## 3-atom Rh cluster on hydroxylated monoclinic HfO$_{2}$(-111), with 2.3 terminal OH and 2.3 bridging OH per nm², lowest form found, unreacted with the surface
r²SCAN+rVV10 results
remark: this method missed its lab check; may include a change of the surface itself; rests on an intact structure that is metastable against reacting with the surface
energy per atom to break the cluster up completely into isolated adatoms on the surface: 0.40 eV
detachment energy of one atom to an isolated adatom: 0.77 eV

## α-aluminium oxide [R-3c], Zr$_\text{Al}$-Zn$_\text{Al}$ pair, charge -1, spin 1/2, about C1 symmetry, nucleus: Zr with 6 O at 1.96 to 2.23 Å, part of the defect and with the most spin
DD-PBE0 on HSE06 geometries results
remark: hardly checked against measurements for such a metal; much of the isotropic part may be the PAW potential's error; the isotropic part is numerically unsure by about 3 MHz; the orbital term is left out, and may be large; the isotropic part lacks core polarization
isotropic ⁹¹Zr HFCC: 172 MHz

## clean GaN(10-10), ordered monolayer of the carboxylic acid C9H18O2 (R-COOH → RCOO* + H*, R = octyl, H* on a surface anion)
rev-vdW-DF2 results
remark: this kind of calculation missed its lab check
energetically most favorable coverage on a per-molecule basis (out of 2.43, 3.04 and 4.06): 3.04 molecules/nm²

## diamond (carbon), H$_\text{i}$-Mg$_\text{C}$ pair, charge 0, spin 1/2, about Cs symmetry, nucleus: Mg with 1 H at 1.56 Å and 10 C at 1.80 to 2.49 Å, part of the defect, 1.8 Å from the atom with the most spin
PBEsol on HSE06 geometries results
remark: the isotropic part lacks core polarization
A$_{iso}$(²⁵Mg): 6.11 MHz
²⁵Mg axial hyperfine parameter b (A∥ = a + 2b): -6.74 MHz

## Ru atom dissolved interstitially in amorphous MgAl$_{2}$O$_{4}$, Fermi level at mid-gap
HSE06 on r²SCAN geometries results
remark: not checked against measurements; a learned potential made the glass
energetically favoured charge state: 2 e

## amorphous In-Ga oxide (In:Ga = 3:1), Ga atom (bonded to 5 O at 1.82 to 2.22 Å), defect-free, quenched sample 7
r²SCAN with semicore states results
remark: such values missed their lab check; a learned potential made the glass
C_Q (e²qQ/h) of ⁷¹Ga: 16.8 MHz

## HfF$_{4}$(-111), reaction Hf(Me2amd)2* + 2 F* → Hf vacancy + HfF2(Me2amd)2(g) (Me2amd = N,N'-dimethylacetamidinate) at a top Hf atom (originally bonded to 6 F), 1.78 nm² cell
r²SCAN+rVV10 results
remark: not checked against measurements
energy cost of releasing the etch product from the surface into the gas phase: 4.21 eV

## cubic boron arsenide [F-43m], in biaxial tension in (111), equal strains in the plane, free along its normal
PBEsol results
in-plane Cauchy stress (σ$_{1}$ + σ$_{2}$)/2 under 12% biaxial strain: 25.3 GPa
in-plane Cauchy stress (σ$_{1}$ + σ$_{2}$)/2 under 14% biaxial strain: 26.7 GPa
in-plane Cauchy stress (σ$_{1}$ + σ$_{2}$)/2 under 16% biaxial strain: 27.5 GPa
in-plane Cauchy stress (σ$_{1}$ + σ$_{2}$)/2 under 18% biaxial strain: 27.9 GPa
in-plane Cauchy stress (σ$_{1}$ + σ$_{2}$)/2 under 20% biaxial strain: 28.0 GPa
in-plane Cauchy stress (σ$_{1}$ + σ$_{2}$)/2 under 22% biaxial strain: 27.7 GPa

## amorphous In-Ga oxide (In:Ga = 2:1), O atom (bonded to 3 In and 1 Ga; 3.39 Å from the defect) at an O vacancy holding one H (charge +1; as H on metal; the missing O was bonded to 1 In and 2 Ga; nearest metals In at 1.6 Å, Ga at 1.9 Å, Ga at 3.2 Å, In at 3.2 Å and Ga at 3.3 Å)
r2SCAN results
remark: not checked against measurements; a learned potential made the glass; includes a lasting rearrangement of the glass; without the cell's charged background, about 0.2 eV higher per unit of positive charge; with the core hole its sign may differ
O 1s binding energy shift without final-state effects, relative to the O average in the defect-free film: 0.05 eV
ΔE$_{B}$(O 1s, initial state) with respect to the same site in the defect-free cell: -0.32 eV

## SiHOC(CH$_{3}$)(CHC(CH$_{3}$)(O)) surface species on Pt(111)
rev-vdW-DF2 results
remark: this method missed its lab check
formation energy with CH$_{4}$(g), H$_{2}$O(g), SiH$_{4}$(g) and H$_{2}$(g) as reference species: 1.83 eV

## amorphous oxide with a metal composition of In:Ga:Zn = 1:2:1, Ga atom (bonded to 4 O at 1.85 to 1.91 Å) (the lower in coupling of 2 such), defect-free, quenched sample 5
LAK on r²SCAN geometries results
remark: such values missed their lab check; a learned potential made the glass
C_Q (e²qQ/h) of ⁷¹Ga: 20.1 MHz

## the reaction Al(C2H5)(acac)* → Al(C2H5)* + acac* on Al-terminated Ni2Al3(10-11), acac: acetylacetonate
harmonic transition-state theory on optB88-vdW//rev-vdW-DF2 results
remark: the same calculation in rev-vdW-DF2 missed its lab check on barriers
lg(k$_{fwd}$/s⁻¹) at 200 °C: -0.6
lg(k$_{fwd}$/s⁻¹) at 300 °C: 1.8
lg(k$_{fwd}$/s⁻¹) at 400 °C: 3.5
base-10 logarithm of the per-site reverse rate constant in s⁻¹ at 300 °C and unit coverages: 3.6

## Si(100)-(2×1), with one H on each dimer atom, band of the bend of BH bonded to B and Si (mixed with the torsion of BH2 bonded to B; wag of BH2 bonded to B; the lower in wavenumber of 2 such; one mode per cell) at the reacting site after the step Si-H* + B2H6 → Si-B2H5* + H2, 1.2 nm² cell
PBEsol results
remark: the product may have lower forms
harmonic vibrational wavenumber ν̃: 824 cm⁻¹

## amorphous oxide with a metal composition of In:Ga:Zn = 1:4:1, O atom (bonded to 1 In and 2 Ga at 1.81 to 2.12 Å), defect-free, quenched sample 8
LAK on r²SCAN geometries results
remark: such values missed their lab check; a learned potential made the glass
¹⁷O quadrupole coupling constant (C_Q): 4.89 MHz

## hydroxylated α-cristobalite SiO$_{2}$(101) (single silanols, 4.9 OH/nm²), band of the Si-O stretch of OH bonded to Si (one mode per cell) at the reacting site after the step O-HfCl3* + MeOH → O-HfCl2(OMe)* + HCl (earlier: HfCl4 binds at O-H and loses Cl as HCl), 1.6 nm² cell
PBEsol results
remark: such values missed their lab check in r2SCAN+rVV10; the product may have lower forms
harmonic vibrational wavenumber ν̃: 942 cm⁻¹

## gaseous HfCl4(SMe2), name: tetrachloro(dimethyl sulfide)hafnium
G0W0@ωB97X-D3(BJ)//ωB97X-D3(BJ) results
remark: not checked against measurements
binding energy of occupied level 13, counted from the highest, with levels of like energy grouped: 20.7 eV
binding energy of occupied level 14, counted from the highest, with levels of like energy grouped: 23.8 eV
binding energy of occupied level 15, counted from the highest, with levels of like energy grouped: 24.2 eV
binding energy of occupied level 16, counted from the highest, with levels of like energy grouped: 24.6 eV
binding energy of occupied level 17, counted from the highest, with levels of like energy grouped: 26.2 eV

## rock salt-type Al$_{0.75}$Sc$_{0.25}$N:Ca,Hf (4.17% Ca, 4.17% Hf, relative to all cations), stress-free, one quasi-random Al32Sc12Hf2Ca2N48 cell
r²SCAN+rVV10 results
effective coordination number of hafnium: 5.9
mean bond length around Hf: 2.149 Å
effective coordination number of nitrogen: 5.7
mean bond length around N: 2.100 Å

## amorphous ternary oxide containing gallium and zinc in a mole ratio of 5 to 1, Zn atom (bonded to 4 O; 3.55 Å from the defect) at an O vacancy (charge 0; the missing O was bonded to 3 Ga; nearest metals Ga at 1.5 Å, Ga at 1.6 Å, Ga at 2.2 Å, Ga at 3.1 Å and Zn at 3.5 Å)
r2SCAN results
remark: such values missed their lab check; a learned potential made the glass
QCC C_Q for Zn-67: -26.7 MHz
asymmetry parameter η of the electric field gradient tensor: 0.54

## tetragonal molybdenum disilicide [I4/mmm], solute Sb atoms, rich limits set by the pure elements or spontaneous vacancies, ignoring other compounds
r2SCAN results
remark: not checked against measurements; may not be converged with the cell's size; this route is in doubt
activation energy for interstitial diffusion at equilibrium under Mo-rich conditions, referenced to the most stable site: 8.97 eV
activation energy for interstitial diffusion at equilibrium under Si-rich conditions, referenced to the most stable site: 8.26 eV

## amorphous In-Ga-Zn oxide (In:Ga:Zn = 3:2:1), In atom (neighbours O at 2.04, 2.13, 2.22, 2.43 and 2.60 Å; H at 1.79 Å; nearest metal Ga at 3.14 Å; 1.79 Å from the defect) at interstitial H (charge -1; as H on metal; nearest metals In at 1.8 Å, Ga at 1.9 Å, Ga at 2.3 Å, In at 2.6 Å and Ga at 3.7 Å)
r2SCAN results
remark: such values missed their lab check, which had only other elements; a learned potential made the glass; usually not the lowest form at this charge; includes a lasting rearrangement of the glass
C_Q (e²qQ/h) of ¹¹⁵In: -365 MHz
asymmetry parameter η of the electric field gradient tensor: 0.51

## HfAl$_{2}$O$_{5}$ (amorphous), reaction Hf-O + H2 → Hf-H + H-O of one molecule with one Hf-O bond, at the bond with the lowest transition state found
r²SCAN+rVV10 results
remark: barely checked against measurements; a learned potential made the glass; probably about 0.2 eV too low, to judge by coupled cluster on molecules; the search is unsure in glasses with a metal; the attacked bond doesn't fully break; includes the molecule's move from another atom, where it may react more easily
reaction barrier measured from the molecule's most stable state beside the bond: 0.53 eV

## bare Cu2O(111), reaction AlMe3 → AlMe2* + Me* (dissociative adsorption), 1.24 nm² cell
r²SCAN+rVV10 results
remark: not checked against measurements; the reference surface relaxed to a lower form
reaction energy ΔE (separated reactants → product): -3.04 eV

## I-adsorbed Nb(110) (θ = 4.3 I/nm², initially adsorbate-free surface), reaction 1/2 I2(g) → I(surface), 0.92 nm² cell
r²SCAN+rVV10 results
remark: this method missed its lab check
cumulative average reaction energy up to this coverage, starting from zero: -3.20 eV
mean ΔE$_{rxn}$ from 3.3 nm⁻² up to this coverage: -3.05 eV

## SrTiO$_{3}$ (amorphous), reaction Ti-O + HCl → Ti-Cl + H-O of one molecule with one Ti-O bond, at one 1.78 Å bond picked for a low product, with the attacked Ti bonded to 4 O, and the leaving O to 1 Ti and 3 Sr at angles of 91°, 107° and 148° to the bond
PBE0-D3(BJ) on r²SCAN+rVV10 geometries results
remark: the same calculation in r2SCAN+rVV10 missed its lab check on reaction energies; a learned potential made the glass; other bonds change too; the search is unsure in glasses with a metal; the molecule falls apart with no barrier; the attacked bond doesn't fully break; includes a lasting rearrangement of the glass
reaction energy relative to the gas-phase molecule and the pristine glass (negative = exothermic): -1.62 eV